DFT results

Calculations on ordered CeCd0.5Hg0.5O3 (No. 155) (+1.2% equibiaxial strain in (11-20)) with CHGNet 0.3.0+D3(BJ) (machine-learned potential) yield a volume of 15.6 Å³ per atom. Calculations on α-elemental tin (No. 227) with AM05 (remark: doubtful) yield a density of states within about 0.2 eV of the Fermi level of 0.067 states/eV per atom. Calculations on TaNbO4 (Cmmm) with rSCAN yield a density of states within about 0.2 eV of the Fermi level of 0.459 states/eV per atom. Calculations on FeCo6Pt7 (P4/mmm) (-0.5% biaxial strain in the (001) plane) with MACE-MPA-0 (machine-learned potential) yield a volume of 13.6 Å³ per atom. Calculations on ordered BiSbSe1.5Te1.5 (No. 8) with PBE+D3(BJ) yield a volume of 29.9 Å³ per atom. Calculations on Co2PtNi5 (No. 123) with SevenNet-l3i5 (machine-learned potential) (remark: without LO-TO splitting) yield a top optical phonon of 290 cm⁻¹. With vdW-DF-cx, we obtain for ordered GaTe0.25Se0.5S0.25 (No. 156) a hole mass (harmonic mean over directions) of 0.260 m_e. Calculations on ordered W0.5Mo0.5STe (No. 6) (-0.8% uniaxial deformation along [010]) with PBE+D3(BJ) yield a volume of 21.3 Å³ per atom.